| compound | system | functional | remark | mean bond length ⟨r⟩ of the stretching bonds [angstrom] | longitudinal Cartesian force constant between the bonded atoms [eV/Å²] |
|---|---|---|---|---|---|
| amorphous SiO2 with 4.1 OH per nm² | band of the symmetric Si-O stretch of O bonded to C and Si (mixed with the symmetric Si-O stretch of O bonded to two Si; motion of the slab's own bonds; one mode per cell) at the reacting site after the step O-H* + Si(nPr)(OMe)3 → O-Si(OMe)3* + C3H8, 1.5 nm² cell | r2SCAN+rVV10 | one small patch, and a learned potential made the glass; the product may have lower forms | 1.625 | 26.0 |
| β-Si3N4(0001) with 6.0 NH2/nm² and 6.0 NH/nm² | band of the symmetric N-H stretch of NH2 bonded to Hf (2 modes per cell) at the reacting site after the step N-Hf(NH2)(NMe2)2* + NH3 → N-Hf(NH2)2(NMe2)* + HNMe2 (earlier: Hf(NMe2)4 binds at N-H and loses NMe2 as HNMe2, then NH3 replaces the grafted group's NMe2 with NH2, releasing HNMe2), cell covering 1.5 square nanometres | r2SCAN+rVV10 | the product may have lower forms | 1.012 | 41.7 |